GGA-PBEsol gives the (11-20) surface of AlGaInSb3 (#156) (8.9 Å slab) a surface energy σ of 0.50 J/m².
PET-OMat-S (machine-learned potential) predicts that the (100) surface of Sn2Zn2Ba (#129) (7.1 Å slab) has a surface energy σ of 0.50 J/m².
r²SCAN predicts that the (100) surface of t-zirconia (10.8 Å slab) has a surface energy σ of 1.26 J/m². Measurements on ZrO2 (tetragonal, P42/nmc) find a mean surface energy of 0.9 J/m² (powder, nanostructure, surface enthalpy, nanocrystalline, area from XRD crystallite size, oxide melt solution calorimetry).
r²SCAN predicts that the (11-20) surface of GaAlSb2 (P3m1) (4.4 Å film) (remark: doubtful: it includes the strain energy of another functional's geometry) has a surface energy σ of 0.47 J/m².
GGA-PBE gives the (110) surface of ordered Sc0.5Al0.5N (#123) (4.3 Å slab) (remark: doubtful: it includes the strain energy of another functional's geometry) a surface energy σ of 0.98 J/m².
GGA-PBEsol predicts that the (100) surface of calcium copper oxychloride (Ca2CuO2Cl2) (#139) (5.7 Å slab) has a surface energy σ of 0.94 J/m².
PET-MAD-S 1.6 (machine-learned potential) predicts that the (10-10) surface of ordered Mg0.5Zn0.5Se (#186) (3.6 Å slab) has a surface energy σ of 0.36 J/m².
revPBE gives the (110) surface of W (Im-3m) (6.7 Å film) (remark: doubtful: it includes the strain energy of another functional's geometry) a surface energy σ of 3.18 J/m². Experiment gives W (Im-3m) a mean surface energy of 2.9 J/m² (crystal-vapor).
r²SCAN+rVV10 predicts that the (11-20) surface of MgZnO2 (P3m1) (6.6 Å film) (remark: doubtful: it includes the strain energy of another functional's geometry) has a surface energy σ of 1.42 J/m².
PET-OMat-S+D3(BJ) (machine-learned potential) predicts that the (11-20) surface of ZnBeSTe (#160) (5.9 Å slab) has a surface energy σ of 0.29 J/m².
r²SCAN gives the (010) surface of ordered TiSi0.5Ge0.5 (#12) (5.5 Å slab) (remark: doubtful: it includes the strain energy of another functional's geometry) a surface energy σ of 1.75 J/m².
MACE-MPA-0 (machine-learned potential) predicts that the (001) surface of rock salt germanium carbide (#225) (6.5 Å slab) has a surface energy σ of 0.46 J/m².
GGA-PBE gives the (0001) surface of Au3Sc (#194) (9.6 Å slab) a surface energy σ of 1.03 J/m².
SevenNet-l3i5 (machine-learned potential) gives the (100) surface of ordered Hf0.5Zr0.5O2 (#59) (3.6 Å slab) a surface energy σ of 0.81 J/m².
PET-OMAD-S (machine-learned potential) gives the (11-20) surface of δ-SnAu (#194) (8.6 Å slab) a surface energy σ of 0.78 J/m².
GGA-PBEsol predicts that the (111) surface of Ag (Fm-3m) (4.8 Å film) (remark: doubtful: it includes the strain energy of another functional's geometry) has a surface energy σ of 1.02 J/m². In the lab, Ag (Fm-3m) shows a mean surface energy of 1.14 J/m² (crystal-vapour).
r²SCAN gives the (111) surface of lead fluoride (PbF2) (#225) (3.4 Å slab) (remark: doubtful: it includes the strain energy of another functional's geometry) a surface energy σ of 0.38 J/m².
PBE+D3 predicts that the (100) surface of Mg3H2Cl4 (#139) (7.3 Å slab) (remark: doubtful: it includes the strain energy of another functional's geometry) has a surface energy σ of 0.29 J/m².
PW91 predicts that the (100) surface of Al2CuAg (#44) (7.3 Å slab) has a surface energy σ of 1.02 J/m².
PET-OMat-S (machine-learned potential) gives the (001) surface of ordered NiGe0.5Si0.5 (#11) (11.5 Å slab) a surface energy σ of 1.25 J/m².
GGA-PBE gives the (001) surface of Ta2NbSi6 (C222) (6.6 Å film) a surface energy σ of 2.37 J/m².
GGA-PBE predicts that the (11-20) surface of AlGa2As2Sb (#156) (8.4 Å slab) has a surface energy σ of 0.50 J/m².
GGA-PBEsol predicts that the (101) surface of platinum(II) oxide (PtO) (#131) (5.3 Å slab) has a surface energy σ of 0.87 J/m².
MACE-MPA-0 (machine-learned potential) predicts that the (110) surface of NbHfC2 (#123) (9.1 Å slab) has a surface energy σ of 1.83 J/m².
GGA-PBEsol predicts that the (11-20) surface of Sn2CGe (#156) (3.9 Å slab) (remark: doubtful: it includes the strain energy of another functional's geometry) has a surface energy σ of 0.52 J/m².
PBE+D3 predicts that the (0001) surface of dhcp aluminum (16.2 Å slab) has a surface energy σ of 1.10 J/m². In experiments on Al (fcc, Fm-3m), the mean surface energy is 1.14 J/m².
LDA predicts that the (11-20) surface of ordered Cd0.5Zn0.5O (#160) (6.9 Å slab) (remark: doubtful: it includes the strain energy of another functional's geometry) has a surface energy σ of 0.87 J/m².
LDA gives the (11-20) surface of ordered In0.5Al0.5Sb (#160) (4.5 Å slab) (remark: doubtful: it includes the strain energy of another functional's geometry) a surface energy σ of 0.51 J/m².
BLYP predicts that the (001) surface of rock salt chromium monotelluride (17.2 Å slab) (remark: doubtful: it includes the strain energy of another functional's geometry) has a surface energy σ of 0.11 J/m².
r²SCAN predicts that the (11-20) surface of InBNSb (#160) (9.0 Å slab) has a surface energy σ of 0.52 J/m².
LDA predicts that the (110) surface of VCo2Sn (Fm-3m) (8.4 Å film) (remark: doubtful: it includes the strain energy of another functional's geometry) has a surface energy σ of 1.61 J/m².
WC gives the (11-20) surface of ordered In0.75Al0.25P (#156) (10.2 Å slab) (remark: doubtful: it includes the strain energy of another functional's geometry) a surface energy σ of 0.64 J/m².